Computed values

pristine α-Al2O3(0001), F atom (bonded to S, and to Al of the surface) of intact adsorbed SF4, coverage 0.73 per nm² | PBEsol ΔSCF on r2SCAN+rVV10 geometries (remark: its lab check passed, but had no case like this; partly dissociated, with a bond stretched by over 18%; at best metastable, as a reacted form is lower; less sure, as electrons probably drifted into a level that the hole pulls down) | F 1s core-level binding energy (CLBE, from the surface's pre-adsorption vacuum level, aligned to one measured peak): 692.57 eV
SiMe4 adsorbed on bare bixbyite In2O3(111), coverage 0.56 per nm², reacted: split into SiC3H9 (on O) and CH3 (on O), 1 Si-C bond opened | rev-vdW-DF2//r2SCAN+rVV10 (remark: not checked against measurements; electrons probably enter the slab's conduction band, so it's sensitive to the cell and method; other products may be lower) | E_ads for reactive adsorption from the gas phase (negative if exothermic): -0.90 eV
LiF(100) surface, ligand transfer F* + Ga(CH3)3 → CH3* + GaF(CH3)2, which hands CH3 to a top Li atom (originally bonded to 5 F), 1.18 nm² cell | HSE06-D3(BJ)//r2SCAN+rVV10 (remark: r2SCAN+rVV10 missed its lab check on barriers; no saddle was found; the ligand ends on another atom) | ΔE‡ relative to the adsorbed state: 3.13 eV
the gas-phase insertion VOCl3 + SiF2 → VO(SiClF2)Cl2 | CCSD(T)//ωB97X-D3(BJ) (remark: the same calculation in ωB97M-V missed its lab check on transition metals' reaction enthalpies; a species has a lower, rearranged form) | ΔH of reaction at 298 K: -119.9 kJ mol⁻¹
Ir atom inserted into amorphous WO3, charge +1, Fermi level at mid-gap, mean over cells' lowest sites | r2SCAN (remark: not checked against measurements; a learned potential made the glass; charge or spin leaves the guest in some cells; an electronic state is unsure) | solution energy with respect to elemental bulk Ir: 0.64 eV | E_sol vs. isolated Ir atom: -6.46 eV
amorphous InGaZnO4 slab bearing 6.9 OH per square nanometer of surface, band of the antisymmetric Zn-O stretch of O bonded to Al and two Zn (one mode per cell) at the reacting site after the step O-AlCl2* + H2O → O-AlCl(OH)* + HCl (earlier: AlCl3 monomer binds at O-H and loses Cl as HCl), 1.2 nm² cell | PBEsol (remark: such values missed their lab check in r2SCAN+rVV10; one small patch, and a learned potential made the glass; the product may have lower forms) | harmonic frequency ω: 471 1/cm
OH/H-terminated Si(100)-(2×1) (one of each per dimer, all OH on the same side of the dimer row), reacted SiF2 (turned into F2HOSi (with OH from the slab, on Si)), coverage 0.85 per nm² | r2SCAN on r2SCAN+rVV10 geometries (remark: the surface is metastable, as it has a lower form; other products may be lower) | adsorbate-induced vacuum level shift relative to the adsorbate-free surface: 0.54 eV
breaking of the Si-Ge bond in a cluster model of SiGe, SiF3-Ge(GeH3)3, on reaction with OH⁻ in the aqueous phase, 3 further explicit waters, etchant at 1 mol/L, associative path | ωB97M-V/C-PCM//B3LYP-D4 (remark: this method missed its lab check; no saddle was found, so a constrained structure stands in for it) | ΔG at 25 °C from the separated reactants to the first transition state (Si–O bond formation with hydrogen transfer): 45.7 kJ mol⁻¹